First-principles data

Calculations on MnCu in R-3m with DFT (PBEsol) (remark: doubtful) yield a lattice constant a of 2.441 angstrom, a lattice parameter c of 12.72 angstrom, a ρ of 8.989 g/cc, a mean nearest-neighbor separation of 2.441 angstrom and a shortest nearest-neighbor distance of 2.441 angstrom.
Calculations on Ni3Ta (001) in Pmmn, #59 (4.5 Å thick layer) with r2SCAN meta-GGA yield an electronic DOS in a window of about ±0.2 eV centered on the Fermi energy of 0.777 states/eV per atom.
With PBE+D3(BJ), we obtain for Li substituting for Zn in Zn2GaAl3O8 in R-3m (1 in 4) (remark: doubtful: it includes the strain energy of another functional's geometry) a substitutional energy of 0.9 eV.
With r2SCAN meta-GGA, we obtain for a neutral zinc-site vacancy (V_Zn) in C15 Zn2Hf (24 atoms/cell) an average displacement of first-nearest-neighbor atoms away from the defect site of -0.062 angstrom and a maximum host-atom displacement of 0.065 angstrom.
Calculations on a nitrogen dopant on a carbon site (N_C) (next to 2 Hf and 4 Ta) in TaHfC2 in P4/mmm, #123 (12.5% N substitution) with rev-vdW-DF2 yield an electronic DOS in a window of about ±0.4 eV centered on the Fermi energy of 0.254 states/eV per atom.
Calculations on a gallium dopant on a germanium site (Ga_Ge) in PtGe2 in Pnnm, #58 (biaxial ε_∥ = +1% on (100), 6.25% Ga) with DFT (PBE) yield a lattice constant a of 5.790 angstrom, a lattice parameter b of 6.344 angstrom, a lattice parameter c of 3.009 angstrom, an average distance from the impurity site to the 4 nearest atoms of 2.591 angstrom and a lattice volume change on a per-atom basis of 0.385 %.
With DFT (PBEsol), we obtain for PbCdS2 in Pmn21 a calculated width of the largest electronic gap close to E_F of 1.023 eV and a calculated occupied-unoccupied gap of 1.023 eV.
Calculations on AlGaInSb3 in P3m1, #156 with PET-OMAD-S+D3(BJ) (machine-learned potential) yield a lowest zone-center optical phonon frequency (negative if imaginary) of 31.77 1/cm.
With WC, we obtain for MnMo in Cmmm, #65 (remark: doubtful: it includes the strain energy of another functional's geometry) an E_f of 0.1 eV per atom.
With r2SCAN+rVV10, we obtain for AlAs (110) (6.1 Å thick layer) (remark: doubtful: it includes the strain energy of another functional's geometry) an E_surf of 1.0 J m⁻².
With WC, we obtain for a magnesium dopant on a tin site (Mg_Sn) (site 2 of 4) in Sn5GeSi10 in P2, #3 (on 1 of 10 sublattice sites) a calculated occupied-unoccupied gap of 0.000 eV.
Calculations on an iodine dopant on a bromine site (I_Br) in Mg3F2Br4 in I4/mmm, #139 (on 1 of 16 sublattice sites) with r2SCAN meta-GGA (remark: doubtful: it includes the strain energy of another functional's geometry) yield a substitutional energy of 0.8 eV.
With SevenNet-0+D3(BJ) (machine-learned potential), we obtain for NbInP2Br2 in Pm, #6 an E_f of -0.5 eV per atom.
With DFT (PBEsol), we obtain for the (100) surface of α-PbO2-type GeO2 in Pbcn (6.5 Å film) a mean nearest-neighbor separation of 1.838 angstrom, a film thickness t from the outermost nuclear positions of 6.351 angstrom and a shortest nearest-neighbor distance of 1.786 angstrom.
Calculations on WTaN2 (11-20) in P-6m2, #187 (5.8 Å thick layer) with DFT (PBEsol) yield an electron work function of 4.5 eV.
With r2SCAN meta-GGA, we obtain for Sn substituting for Sb in CsSbO3 in Pm-3m (12.5% Sn) a lattice constant a of 4.145 angstrom, an average distance from the impurity site to the 6 nearest atoms of 2.149 angstrom and a lattice volume change on a per-atom basis of 0.876 %.
With HSE06@PBE, we obtain for a lead dopant on an indium site (Pb_In) in InRb3S3 in C2/m, #12 (on 1 of 4 sublattice sites) a net spin magnetization integrated over the cell of 1 Bohr magnetons and a highest spin magnetic moment among all atomic sites of 0.125 Bohr magnetons.
Calculations on Al substituting for Zn in spinel ZnGa2O4 in Fd-3m (1 in 4) with PBEsol+U+D3 yield a calculated width of the largest electronic gap close to E_F of 2.395 eV and a calculated occupied-unoccupied gap of 0.000 eV.
Calculations on Pb substituting for Al (site 1 of 3) in D023 ZrAl3 in I4/mmm (1 in 30) with DFT (PBEsol) yield an electronic DOS in a window of about ±0.4 eV centered on the Fermi energy of 0.278 states/eV per atom.
Calculations on InSbGaAl2As5 in Cm, #8 with PW91 (remark: doubtful: it includes the strain energy of another functional's geometry) yield an E_f of -0.2 eV per atom.
With DFT-LDA, we obtain for a neutral H interstitial in Al2O3 in R-3 (40-atom cell) a maximum host-atom displacement of 0.347 angstrom.
With SevenNet-0+D3(BJ) (machine-learned potential), we obtain for a fluorine dopant on an oxygen site (F_O) (site 2 of 4) in Zn3MgO4 in P3m1, #156 (on 1 of 16 sublattice sites) a substitutional energy of 0.4 eV.
Calculations on the (110) facet of orthorhombic tridymite (SiO2) in C2221, #20 (4.4 Å thick layer) with HSE06@PBE yield a calculated VBM–CBM gap of 7.3 eV. Measurements on bulk SiO2 (amorphous, fused silica) find a band gap of 9.0 eV (298 K).
Calculations on CuNiIrRu (110) in Pmm2, #25 (6.5 Å thick layer) with DFT-LDA yield an electronic DOS in a window of about ±0.2 eV centered on the Fermi energy of 1.250 states/eV per atom.
Calculations on Al3InN4 (11-20) in P3m1, #156 (6.4 Å thick layer) with r2SCAN meta-GGA yield an electron affinity χ of 3.7 eV.
With DFT (PBEsol), we obtain for LaTeF in P4/nmm an atomic volume of 23 A^3/atom.
Calculations on a neutral In vacancy (site 3 of 3) in InGaAs2 in P3m1 (36-atom cell, from the pure elements) with DFT-LDA (remark: doubtful: it includes the strain energy of another functional's geometry) yield an energy of formation of 3.2 eV.
With DFT (PBEsol), we obtain for MnW (010) in Cmm2, #35 (4.2 Å thick layer) an E_surf of 3.2 J m⁻².
With DFT (PBEsol), we obtain for YLaO3 (11-20) in P3m1, #156 (5.7 Å thick layer) an ionization energy of 3.9 eV.
With LAK, we obtain for a film, in (110) orientation, of InN (thickness ~11 Å, Al replacing the outermost In atoms) a calculated smallest direct gap of 0.948 eV.
Calculations on Al2S3 (0001) in R-3c, #167 (8.2 Å thick layer) with DFT (PBEsol) yield an E_surf of 0.1 J m⁻².
Calculations on Nb2SiC in P4/mmm, #123 with DFT (PBE) yield an electronic DOS in a window of about ±0.4 eV centered on the Fermi energy of 0.522 states/eV per atom and a ΔE_mix vs. Fm-3m NbC and Fm-3m NbSi of 408.5 meV atom⁻¹.